First-principles data

DFT-HSE06 gives HgMg₂Se₂Te in P3m1, trigonal a unit-cell parameter a of 4.371 angstrom, a c of 10.65 angstrom, a density ρ of 5.038 g/cm³, a nearest-neighbor distance averaged over all atoms of 2.645 angstrom and a mean nearest-neighbour (NN) distance of selenium for a coordination number of 4 of 2.625 angstrom.

optB88-vdW predicts that the (100) face of LaRh₂P₂ in I4/mmm, tetragonal (slab thickness = 4.1 Å) (remark: doubtful: it includes the strain energy of another functional's geometry) has a surface energy γ of 1.63 J/m².

DFT-HSE06 gives the (010) face of LaPd₂Sn₂ in C2/m, monoclinic (slab thickness = 6.8 Å) a calculated band gap of 0.00 eV.

DFT-r2SCAN gives Ti₄CoIr₃ in Cmmm, orthorhombic a magnetic moment per atom of 0.27 μ_B/atom.

DFT-r2SCAN gives the point defect Zn(Cd) in TlCdZrF₇ in Cmcm, orthorhombic (substituted fraction x = 1/4) a substitution energy of -0.07 eV.

TASK gives TiTaNiAu in P4mm, tetragonal an electronic density of states near the Fermi level (within about 0.2 eV) of 0.441 states/eV per atom and an average band velocity magnitude at E_F of 4.893 10⁵ m/s.

DFT-r2SCAN predicts that PdNi₃B₂ in Fmm2, orthorhombic has an E_f of -0.17 eV atom⁻¹.

r2SCAN+SOC predicts that the point defect Sr(In) in rock-salt InSe in Fm3̄m, cubic (substituted fraction x = 1/16) has an electronic density of states near the Fermi level (within about 0.4 eV) of 0.418 states/eV per atom.

B1WC predicts that ScAgTiSeS₃ in C2/m, monoclinic (remark: doubtful: it includes the strain energy of another functional's geometry) has a mixing energy relative to ScAgTiS₄ and ScAgTiSe₄ in the Imma structure of 9.445 meV per atom.

DFT-r2SCAN gives the neutral point defect V(Ca) (next to 11 Au and 5 Sn) in Ca₃Au₈Sn₃ in P1̄, triclinic (periodic cell with 28 atoms) an electronic density of states near the Fermi level (within about 0.4 eV) of 0.370 states/eV per atom.

r2SCAN+SOC gives the (110) face of Nb₄VIr₅ in P4/mmm, tetragonal (slab thickness = 4.0 Å) a work function φ of 4.43 eV.

optB88-vdW predicts that TaZn in P4/nmm, tetragonal has a V/N of 16.9 Å^3/atom.